Task: estimate the r2SCAN result for the rhombohedral Nb3O(10-14) surface [#167].
Answer: γ_surf 2.1 J/m2

Task: estimate the r2SCAN result for the (31-1) surface of AgZnGaS3 [Cm].
Answer: γ_surf 0.6 J/m2

Q: What does the study of doping limits (r2SCAN, against HSE06's band edges) give for Bi2ZrO5 [Pnma]?
A: The n-type doping limit below the CBM is 0.91 eV and the p-type Fermi level limit above Ev is 0.48 eV.

Task: estimate the HSE06 result for orthorhombic ScAsTe [#62].
Answer: calculated minimum direct band gap 0.60 eV and calculated Eg^SOC 0.47 eV

Task: estimate the r2SCAN result for tetragonal CdGa2GeN4 [#121].
Answer: E_form -0.3 eV per atom

Q: What does r2SCAN give for Sr2La2O5 [Cmcm]?
A: The self-trapping energy of the hole polaron is 0.60 eV, the self-trapped hole (STH) level above Ev is 1.70 eV and the depth of the self-trapped hole level on O is 1.70 eV.

Q: What does r2SCAN+rVV10 give for the orthorhombic thallium fluoride(100) surface [#57]?
A: The electron affinity (semilocal DFT) is 2.72 eV and the ionisation energy I at the semilocal level is 5.83 eV.

Task: estimate the r2SCAN result for the monoclinic La2Fe2P2N(001) surface [#12].
Answer: γ_surf 0.8 J/m2

Task: estimate the the study of a defect (r2SCAN, against HSE06's band edges, with one trapped carrier's self-interaction removed) result for a F interstitial (F_i) in bixbyite indium oxide [#206].
Answer: formation energy of the defect with the Fermi level at mid-gap, under growth conditions that favour it 2.16 eV and midgap interstitial formation energy E_form relative to the elemental phase -0.67 eV

Task: estimate the PBEsol result for the tetragonal pentaniobium trisilicide(213) surface [#140].
Answer: γ_surf 2.5 J/m2

Q: What does HSE06 give for orthorhombic Gd4Mo4O11 [#55]?
A: The calculated energy band gap is 0.8 eV.

Task: estimate the r2SCAN+rVV10 result for SrGa2 [P6/mmm].
Answer: incompressibility 49 GPa